## In2V2O7 (Pnma, No. 62)
r2SCAN+U results
total magnetic moment per atom: 0.18 μ_B/atom

## AgMg15Si16O48 (Cmm2, No. 35)
HSEsol results
remark: the magnetic order is undecided
total magnetic moment per atom: 0.01 μ_B/atom

## Lu15InZr16O56 (C2)
r2SCAN results
total magnetic moment per atom: 0.00 μ_B/atom

## ScTiP (Pnma, No. 62)
r2SCAN results
total magnetic moment per atom: 0.00 μ_B/atom

## CaCeGe2 (Cmcm, No. 63)
r2SCAN+rVV10 results
remark: the magnetic order is undecided
total magnetic moment per atom: 0.37 μ_B/atom

## Bi2GeTe4 (R-3m, No. 166)
optB88-vdW results
total magnetic moment per atom: 0.00 μ_B/atom

## Zr10AlSb6O (P-31m, No. 162)
r2SCAN results
total magnetic moment per atom: 0.00 μ_B/atom

## Ag2CdSiTe2Se2 (Fmm2)
r2SCAN+rVV10 results
total magnetic moment per atom: 0.00 μ_B/atom

## Dy2GaSi (Amm2, No. 38)
r2SCAN results
remark: 4f moments left out; the magnetic order is undecided
total magnetic moment per atom: 0.00 μ_B/atom

## MgFe2PdO6 (R3)
r2SCAN results
total magnetic moment per atom: 0.00 μ_B/atom

## La2Ir3Sn5 (Ibam, No. 72)
r2SCAN results
total magnetic moment per atom: 0.00 μ_B/atom

## Co2AlSi2 (P-3m1, No. 164)
PBEsol results
total magnetic moment per atom: 0.00 μ_B/atom

## inverse spinel magnesium indium oxide (Imma, No. 74)
r2SCAN+rVV10 results
total magnetic moment per atom: 0.00 μ_B/atom

## Ga4SnO8 (C2/m, No. 12)
r2SCAN+rVV10 results
total magnetic moment per atom: 0.00 μ_B/atom

## YPd5Sb (P4/mmm)
r2SCAN results
total magnetic moment per atom: 0.00 μ_B/atom

## YIn7Sb24S48 (Cm)
HSE06+D3 results
total magnetic moment per atom: 0.00 μ_B/atom